DFT results

- Li2ZnSi (P63/mmc), r2SCAN-optimized geometry: LAK G/A (ballistic) across (0001) 0.0650 ×10¹⁵ S/m², G/A (ballistic) across (10-10) 0.180 ×10¹⁵ S/m², G/A (ballistic) across (11-20) 0.179 ×10¹⁵ S/m², G/A (ballistic) across (10-11) 0.168 ×10¹⁵ S/m²
- LaAu (Pnma), r2SCAN-optimized geometry with lattice parameters b < c < a: HSE G/A (ballistic) across (001) 0.292 ×10¹⁵ S/m², G/A (ballistic) across (100) 0.260 ×10¹⁵ S/m², G/A (ballistic) across (010) 0.252 ×10¹⁵ S/m², G/A (ballistic) across (110) 0.260 ×10¹⁵ S/m², G/A (ballistic) across (101) 0.296 ×10¹⁵ S/m², G/A (ballistic) across (011) 0.268 ×10¹⁵ S/m²
- LaNi2AsN (Cmcm), at the r2SCAN equilibrium geometry, lattice constants ordered a < c < b: HSE G/A (ballistic) across (111) 0.508 ×10¹⁵ S/m²
- L12 NbZn3 (Pm-3m): HSE (remark: not checked against measurements) G/A (ballistic) across (001) 0.492 ×10¹⁵ S/m², G/A (ballistic) across (110) 0.506 ×10¹⁵ S/m², G/A (ballistic) across (111) 0.481 ×10¹⁵ S/m², ⟨G/A⟩ in the ballistic limit, averaged over all plane normals 0.502 ×10¹⁵ S/m²
- La4C2Br5 (Immm), r2SCAN structure, axes a < b < c: GGA-PBEsol (remark: without dispersion, so weakly bound layers or chains may lie too far apart) G/A (ballistic) across (111) 0.169 ×10¹⁵ S/m²
- LaMgRh (Pnma), relaxed using the r2SCAN functional, b the shortest axis and c the longest: GGA-PBEsol G/A (ballistic) across (111) 0.317 ×10¹⁵ S/m²
- Rh2Ge (Pnma), r2SCAN structure, axes b < a < c: HSE G/A (ballistic) across (001) 0.447 ×10¹⁵ S/m², G/A (ballistic) across (100) 0.406 ×10¹⁵ S/m², G/A (ballistic) across (010) 0.422 ×10¹⁵ S/m², G/A (ballistic) across (110) 0.430 ×10¹⁵ S/m², G/A (ballistic) across (101) 0.432 ×10¹⁵ S/m², G/A (ballistic) across (011) 0.448 ×10¹⁵ S/m²
- YNi2Ge2 (I4/mmm), r2SCAN-optimized geometry: GGA-PBEsol G/A (ballistic) across (001) 0.730 ×10¹⁵ S/m², G/A (ballistic) across (100) 0.622 ×10¹⁵ S/m², G/A (ballistic) across (110) 0.605 ×10¹⁵ S/m², G/A (ballistic) across (101) 0.669 ×10¹⁵ S/m², G/A (ballistic) across (111) 0.635 ×10¹⁵ S/m²
- LaAuSb2 (P4/nmm), r2SCAN-optimized geometry: HSE (remark: without dispersion, so weakly bound layers or chains may lie too far apart) G/A (ballistic) across (001) 0.0829 ×10¹⁵ S/m², G/A (ballistic) across (100) 0.389 ×10¹⁵ S/m², G/A (ballistic) across (110) 0.332 ×10¹⁵ S/m², G/A (ballistic) across (101) 0.361 ×10¹⁵ S/m², G/A (ballistic) across (111) 0.320 ×10¹⁵ S/m²
- Ti2Ni2In (P42/mnm), r2SCAN-optimized geometry: LAK G/A (ballistic) across (001) 0.674 ×10¹⁵ S/m², G/A (ballistic) across (100) 0.320 ×10¹⁵ S/m², G/A (ballistic) across (110) 0.295 ×10¹⁵ S/m², G/A (ballistic) across (101) 0.564 ×10¹⁵ S/m², G/A (ballistic) across (111) 0.504 ×10¹⁵ S/m²
- ScIr3B (Pm-3m), r2SCAN-optimized geometry: r2SCAN+SOC G/A (ballistic) across (001) 0.553 ×10¹⁵ S/m², G/A (ballistic) across (110) 0.520 ×10¹⁵ S/m², G/A (ballistic) across (111) 0.535 ×10¹⁵ S/m²
- LuCoGa5 (P4/mmm), r2SCAN-optimized geometry: HSE G/A (ballistic) across (001) 0.339 ×10¹⁵ S/m², G/A (ballistic) across (100) 0.489 ×10¹⁵ S/m², G/A (ballistic) across (110) 0.526 ×10¹⁵ S/m², G/A (ballistic) across (101) 0.467 ×10¹⁵ S/m², G/A (ballistic) across (111) 0.499 ×10¹⁵ S/m²
- TaSn2 (Fddd), r2SCAN structure, axes a < b < c: HSE G/A (ballistic) across (111) 0.409 ×10¹⁵ S/m²
- Mg3Ir (P63/mmc), r2SCAN-optimized geometry: HSE G/A (ballistic) across (0001) 0.499 ×10¹⁵ S/m², G/A (ballistic) across (10-10) 0.458 ×10¹⁵ S/m², G/A (ballistic) across (11-20) 0.458 ×10¹⁵ S/m², G/A (ballistic) across (10-11) 0.506 ×10¹⁵ S/m²
- IrIn2 (Fddd), r²SCAN geometry, a < b < c setting: r2SCAN+SOC G/A (ballistic) across (001) 0.413 ×10¹⁵ S/m², G/A (ballistic) across (100) 0.540 ×10¹⁵ S/m², G/A (ballistic) across (010) 0.455 ×10¹⁵ S/m², G/A (ballistic) across (110) 0.508 ×10¹⁵ S/m², G/A (ballistic) across (101) 0.532 ×10¹⁵ S/m², G/A (ballistic) across (011) 0.454 ×10¹⁵ S/m²
- CaBe2Ge2-type SrPt2As2, r2SCAN-optimized geometry: r2SCAN+SOC G/A (ballistic) across (001) 0.199 ×10¹⁵ S/m², G/A (ballistic) across (100) 0.499 ×10¹⁵ S/m², G/A (ballistic) across (110) 0.497 ×10¹⁵ S/m², G/A (ballistic) across (101) 0.469 ×10¹⁵ S/m², G/A (ballistic) across (111) 0.485 ×10¹⁵ S/m²
- B2 PdCu (Pm-3m), r2SCAN structure: HSE G/A (ballistic) across (001) 0.670 ×10¹⁵ S/m², G/A (ballistic) across (110) 0.567 ×10¹⁵ S/m², G/A (ballistic) across (111) 0.596 ×10¹⁵ S/m²
- NiAs-type PtPb: LAK (remark: not checked against measurements) G/A (ballistic) across (0001) 0.598 ×10¹⁵ S/m², G/A (ballistic) across (10-10) 0.807 ×10¹⁵ S/m², G/A (ballistic) across (11-20) 0.803 ×10¹⁵ S/m², G/A (ballistic) across (10-11) 0.734 ×10¹⁵ S/m², ⟨G/A⟩ in the ballistic limit, averaged over all plane normals 0.730 ×10¹⁵ S/m²
- D022 Al3Ta, Strukturbericht D0_22: r²SCAN (remark: not checked against measurements) G/A (ballistic) across (001) 0.134 ×10¹⁵ S/m², G/A (ballistic) across (100) 0.118 ×10¹⁵ S/m², G/A (ballistic) across (110) 0.115 ×10¹⁵ S/m², G/A (ballistic) across (101) 0.126 ×10¹⁵ S/m², G/A (ballistic) across (111) 0.120 ×10¹⁵ S/m², ⟨G/A⟩ in the ballistic limit, averaged over all plane normals 0.128 ×10¹⁵ S/m²
- Ru3Al2B2 (Cmmm), r2SCAN structure, axes c < a < b: r²SCAN G/A (ballistic) across (111) 0.554 ×10¹⁵ S/m²
- Nb4N5 (I4/m), r2SCAN-optimized geometry: HSE G/A (ballistic) across (001) 0.740 ×10¹⁵ S/m², G/A (ballistic) across (100) 0.230 ×10¹⁵ S/m², G/A (ballistic) across (110) 0.241 ×10¹⁵ S/m², G/A (ballistic) across (101) 0.670 ×10¹⁵ S/m², G/A (ballistic) across (111) 0.619 ×10¹⁵ S/m²
- MgIr3Si7 (R-3c), r2SCAN-optimized geometry: GGA-PBEsol G/A (ballistic) across (0001) 0.282 ×10¹⁵ S/m², G/A (ballistic) across (10-10) 0.281 ×10¹⁵ S/m², G/A (ballistic) across (11-20) 0.280 ×10¹⁵ S/m², G/A (ballistic) across (10-11) 0.286 ×10¹⁵ S/m²
- HgCd2 (I4/mmm), r2SCAN-optimized geometry: GGA-PBEsol G/A (ballistic) across (001) 0.701 ×10¹⁵ S/m², G/A (ballistic) across (100) 0.678 ×10¹⁵ S/m², G/A (ballistic) across (110) 0.688 ×10¹⁵ S/m², G/A (ballistic) across (101) 0.706 ×10¹⁵ S/m², G/A (ballistic) across (111) 0.707 ×10¹⁵ S/m²
- LaRu3B2 (P6/mmm), r2SCAN-optimized geometry: HSE G/A (ballistic) across (0001) 0.790 ×10¹⁵ S/m², G/A (ballistic) across (10-10) 0.629 ×10¹⁵ S/m², G/A (ballistic) across (11-20) 0.632 ×10¹⁵ S/m², G/A (ballistic) across (10-11) 0.779 ×10¹⁵ S/m²